Simulation summary

film of cubic BeSe(110) on tetragonal CuGaS$_{2}$(110), coincidence cell 2
functional: r²SCAN+rVV10 with HSE06 band edges
valence offset (film less substrate): -0.503 eV
conduction offset (film less substrate): 0.649 eV

film of cubic RbCl(100) on cubic Si(111)
functional: r²SCAN+rVV10 with HSE06 band edges
valence offset (film less substrate): -3.54 eV
conduction offset (film less substrate): 1.64 eV

Pm-3m BaSnO3(100) on F-43m BN(100)
functional: r²SCAN+rVV10 with HSE06 band edges
valence offset (film less substrate): -0.385 eV
conduction offset (film less substrate): -3.59 eV

film of rhombohedral Ba$_{2}$PCl(0001) on hexagonal BaAgSb(0001), coincidence cell 3
functional: r²SCAN+rVV10 with HSE06 band edges
valence offset (film less substrate): -2.03 eV
conduction offset (film less substrate): -0.572 eV

Fm-3m K2Pt(110) on Fd-3m Si(110), fit 2
functional: r²SCAN+rVV10 with HSE06 band edges
valence offset (film less substrate): -0.794 eV
conduction offset (film less substrate): -0.0846 eV

film of tetragonal AlInP$_{2}$(112) [zincblende (110)] on cubic Cu$_{3}$NbSe$_{4}$(110)
functional: r²SCAN+rVV10 with HSE06 band edges
valence offset (film less substrate): 0.0121 eV
conduction offset (film less substrate): 0.0505 eV

film of tetragonal AlInP$_{2}$(100) [zincblende (110)] on pyrite-type RuSe$_{2}$(100)
functional: r²SCAN+rVV10 with HSE06 band edges
valence offset (film less substrate): 0.180 eV
conduction offset (film less substrate): 1.14 eV

film of rhombohedral RhF$_{3}$(01-12) on rhombohedral Ga$_{2}$O$_{3}$(01-12)
functional: r²SCAN+rVV10 with HSE06 band edges
valence offset (film less substrate): 0.996 eV
conduction offset (film less substrate): -0.435 eV

film of grossite CaAl$_{4}$O$_{7}$(110) on tetragonal SnO(001)
functional: r²SCAN+rVV10 with HSE06 band edges
valence offset (film less substrate): -3.39 eV
conduction offset (film less substrate): 2.25 eV

film of rhombohedral Ca$_{2}$PI(0001) on cubic CaF$_{2}$(111)
functional: r²SCAN+rVV10 with HSE06 band edges
valence offset (film less substrate): 4.02 eV
conduction offset (film less substrate): -3.15 eV

film of orthorhombic AlInN$_{2}$(100) [wurtzite (11-20)] on zinc-blende BeTe(110)
functional: r²SCAN+rVV10 with HSE06 band edges
valence offset (film less substrate): -0.896 eV
conduction offset (film less substrate): -0.765 eV

Fm-3m CoO(100) on F-43m ScNiSb(100)
functional: r²SCAN+rVV10 with HSE06 band edges
valence offset (film less substrate): -1.51 eV
conduction offset (film less substrate): 1.75 eV

film of cubic SnF$_{3}$(110) on SiO$_{2}$(100) (P4$_{1}$2$_{1}$2)
functional: r²SCAN+rVV10 with HSE06 band edges
valence offset (film less substrate): 1.56 eV
conduction offset (film less substrate): -2.03 eV

film of hexagonal CaIn$_{2}$P$_{2}$(0001) on hexagonal WS$_{2}$(0001)
functional: r²SCAN+rVV10 with HSE06 band edges
valence offset (film less substrate): 0.499 eV
conduction offset (film less substrate): 0.137 eV

film of monoclinic ZnV$_{2}$O$_{6}$(10-1) on cubic Si(110)
functional: r²SCAN+rVV10 with HSE06 band edges
valence offset (film less substrate): -2.36 eV
conduction offset (film less substrate): 0.112 eV

film of rhombohedral RbLuO$_{2}$(10-11) on tetragonal SnO$_{2}$(110), coincidence cell 2
functional: r²SCAN+rVV10 with HSE06 band edges
valence offset (film less substrate): 0.623 eV
conduction offset (film less substrate): 2.94 eV